DFT results

Calculations on a neutral calcium vacancy defect in Ag2CaSi2 (I4/mmm) (25-atom cell, chemical potentials of the pure elements) with GGA-PBEsol yield a formation enthalpy of 3.8 eV.
Calculations on a neutral Rb interstitial in Rb2CrF6 (Fm-3m) (36-atom cell, from the pure elements) with GGA-PBEsol yield a formation enthalpy of -3.0 eV.
With PET-OMat-S (machine-learned potential), we obtain for a neutral arsenic self-interstitial in Sc3AsS2 (Immm) (30-atom cell, chemical potentials of the pure elements) a formation enthalpy of 3.7 eV.
Calculations on a neutral titanium antisite on the hafnium site in In2Ti4Hf2C (I4/mmm) (36-atom cell, chemical potentials of the pure elements) with r2SCAN+SOC (remark: doubtful: it includes the strain energy of another functional's geometry) yield a formation enthalpy of 0.0 eV.
With MS-PBEl, we obtain for a neutral vanadium vacancy defect in GaPtV6 (Pm-3) (32-atom cell, chemical potentials of the pure elements) (remark: doubtful: it includes the strain energy of another functional's geometry) a formation enthalpy of 2.6 eV.
Calculations on a neutral scandium vacancy defect in MnScGe (P31m) (27-atom cell, chemical potentials of the pure elements) with HSE (remark: doubtful: it includes the strain energy of another functional's geometry) yield a formation enthalpy of 3.4 eV.
With HSE, we obtain for a neutral As vacancy in La2CdZnAs2O2 (P-4m2) (32-atom cell, from the pure elements) (remark: doubtful: it includes the strain energy of another functional's geometry) a formation enthalpy of 1.8 eV.
Calculations on a neutral In vacancy (3-fold site) in La3Rh2In3 (P-1) (32-atom cell, from the pure elements) with r²SCAN yield a formation enthalpy of 2.2 eV.
Calculations on a neutral calcium self-interstitial in portlandite (CaH2O2) (70-atom cell, chemical potentials of the pure elements) with GGA-PBEsol yield a formation enthalpy of 2.1 eV.
Calculations on a neutral platinum vacancy defect (site 3 of 4) in In2Pt9Mo (P4/mmm) (24-atom cell, chemical potentials of the pure elements) with GGA-PBEsol yield a formation enthalpy of 1.2 eV.
Calculations on a neutral rhodium vacancy defect in Rh2RuYC (P4/mmm) (30-atom cell, chemical potentials of the pure elements) with GGA-PBEsol yield a formation enthalpy of 1.2 eV.
With GGA-PBEsol, we obtain for a neutral Ca-on-Ru antisite in CaRu2C2 (I4/mmm) (25-atom cell, from the pure elements) a formation enthalpy of 1.5 eV.
Calculations on a neutral platinum vacancy defect in Pt2YLa2 (P4/mbm) (30-atom cell, chemical potentials of the pure elements) with vdW-DF-cx (remark: doubtful: it includes the strain energy of another functional's geometry) yield a formation enthalpy of 2.9 eV.
With r2SCAN+SOC, we obtain for a neutral Cu vacancy (next to 4 Cu, 4 Mo and 4 Pt) in Mo3Pt2Cu3 (P-4m2) (32-atom cell, from the pure elements) a formation enthalpy of 1.3 eV.
With r²SCAN, we obtain for a neutral selenium vacancy defect in scheelite-type calcium selenate (24-atom cell, chemical potentials of the pure elements) a formation enthalpy of 6.6 eV.
With MACE-MPA-0 (machine-learned potential), we obtain for a neutral zinc antisite on the scandium site in Zn2ZrSc (Fm-3m) (32-atom cell, chemical potentials of the pure elements) a formation enthalpy of 0.6 eV.
Calculations on a neutral gallium vacancy defect (site 2 of 3) in Ga4Zn3PtLa2 (P-4m2) (40-atom cell, chemical potentials of the pure elements) with GGA-PBEsol yield a formation enthalpy of 1.7 eV.
Calculations on a neutral gallium antisite on the antimony site in AlGa2PSb2 (I-4m2) (30-atom cell, chemical potentials of the pure elements) with vdW-DF2 (remark: doubtful: it includes the strain energy of another functional's geometry) yield a formation enthalpy of 0.9 eV.
Calculations on a neutral silver antisite on the palladium site in AgPdZr (P63/mmc) (36-atom cell, chemical potentials of the pure elements) with mBEEF (remark: doubtful: it includes the strain energy of another functional's geometry) yield a formation enthalpy of 1.4 eV.
Calculations on a neutral zinc self-interstitial in GaZnBa (Pnma) (24-atom cell, chemical potentials of the pure elements) with r2SCAN+SOC yield a formation enthalpy of 0.8 eV.
Calculations on a neutral silicon antisite on the platinum site in PtNb2Si2 (P4/mbm) (30-atom cell, chemical potentials of the pure elements) with GGA-PBEsol yield a formation enthalpy of 2.1 eV.
Calculations on a neutral zirconium vacancy defect in PtIr3Zr2Si4 (P-4m2) (30-atom cell, chemical potentials of the pure elements) with r²SCAN yield a formation enthalpy of 3.6 eV.
Calculations on a neutral carbon interstitial defect in IrTiGe (Pnma) (24-atom cell, chemical potentials of the pure elements) with PET-OMAD-S (machine-learned potential) yield a formation enthalpy of 1.5 eV.
With PET-OMAD-S (machine-learned potential), we obtain for a neutral yttrium antisite on the aluminum site (site 2 of 3) in Al9Y2Ca (R-3m) (48-atom cell, chemical potentials of the pure elements) a formation enthalpy of 0.0 eV.
With GGA-PBEsol, we obtain for a neutral arsenic self-interstitial in Ba4As2ClI (P2/m) (32-atom cell, chemical potentials of the pure elements) a formation enthalpy of 1.1 eV.
With r²SCAN, we obtain for a neutral hydrogen vacancy defect (site 4 of 4) in alpha′-aluminum hydride (Al-rich environment, 72 atoms per supercell) a formation enthalpy of 1.3 eV.
With LDA, we obtain for a neutral zirconium self-interstitial in Zr8C4O (P-4m2) (26-atom cell, chemical potentials of the pure elements) (remark: doubtful: it includes the strain energy of another functional's geometry) a formation enthalpy of 3.8 eV.
With LDA, we obtain for a neutral zinc vacancy defect (next to 2 Au, 8 Ni and 2 Zn) in Zn5AuNi6 (P2/m) (24-atom cell, chemical potentials of the pure elements) (remark: doubtful: it includes the strain energy of another functional's geometry) a formation enthalpy of 3.3 eV.
With GGA-PBEsol, we obtain for a neutral fluorine vacancy defect in lacroixite (AlNaPO4F) (48-atom cell, chemical potentials of the pure elements) a formation enthalpy of 6.6 eV.
With SevenNet-0 (machine-learned potential), we obtain for a neutral aluminum vacancy defect in V2AlTiC4 (P-1) (32-atom cell, chemical potentials of the pure elements) a formation enthalpy of 3.5 eV.
Calculations on a neutral selenium antisite on the sulfur site in Ag2RbPS2Se2 (C2) (32-atom cell, chemical potentials of the pure elements) with GGA-PBEsol yield a formation enthalpy of 0.3 eV.
With r²SCAN, we obtain for a neutral chromium antisite on the platinum site (12-fold site) in Pt5CrP (P4/mmm) (28-atom cell, chemical potentials of the pure elements) (remark: doubtful) a formation enthalpy of 0.6 eV.